Calculated properties

1. single W adatom on one layer of pseudomorphic Au on Ru(0001): RPBE (remark: not checked against measurements; the adatom is metastable, as it's lower once it enters or rearranges the surface; functionals disagree on its spin; the added element's arrangement is assumed) barrier for exchange with a surface atom 0.161 eV